First-principles data

Task: estimate the r²SCAN result for TiSiO₄ in Cmmm, no. 65.
Answer: me* 0.89 m_e

Task: estimate the RPBE+U result for A-type Sc₂O₃.
Answer: me* 0.95 m_e

Q: What does r²SCAN give for CsAuO in Cmcm, no. 63?
A: The me* is 0.92 m_e.

Task: estimate the HSEsol result for GeSiO₄ in P2₁, no. 4.
Answer: calculated band-gap energy 6.02 eV